{"compound": "PtSeS", "space_group": "P3m1", "method": "r²SCAN+rVV10", "net moment [μB/atom]": 0.0}
{"compound": "molybdenum platinum silicide (MoPt2Si3)", "space_group": "Pmc21", "method": "phonons alone in r²SCAN, at 300 K", "mean free path of electrons at 300 K [nm]": 12.1}
{"compound": "CeAgPO", "space_group": "R-3m", "method": "r²SCAN+rVV10", "bulk modulus [GPa]": 117}
{"compound": "ordered BaZr0.75Ti0.25O3", "space_group": "P4/mmm", "method": "an independent-particle absorption spectrum (r²SCAN, shifted to HSE06's gap)", "computed height of the onset of absorption above the band gap [eV]": 0.19, "birefringence at 589 nm": 0.005, "refractive index at 589 nm": 2.14}
{"compound": "HfSi2O6", "space_group": "C2/c", "system": "wavelength: 248, thickness: 2000, diameter: 80, bias: 5, gap: HSE06, bands: semilocal, hole mobility: 29", "method": "AMSET (on r²SCAN's bands)", "remark": "with an input set by hand", "mobility of electrons in the photodiode [cm²/(V s)]": 2.4}
{"compound": "Cd3Te2Se", "space_group": "Cc", "system": "(101) surface", "method": "r²SCAN+rVV10", "surface energy [J/m2]": 0.4}
{"compound": "calcium manganese oxide (Ca2Mn3O8)", "space_group": "C2/m", "method": "r²SCAN+U", "Debye mean of the sound speeds [km/s]": 4.40, "highest sound speed in any direction [km/s]": 8.10, "lowest sound speed in any direction [km/s]": 2.87, "acoustic impedance of a polycrystal [MRayl]": 30.8, "least lattice thermal conductivity at 300 K by Cahill's model [W/(m K)]": 1.31}
{"compound": "GaSiO3", "space_group": "P21", "system": "temperature: 300", "method": "HSE06", "lattice thermal conductivity along c at 300 K by the Boltzmann equation in HSE06 [W/(m K)]": 3.06}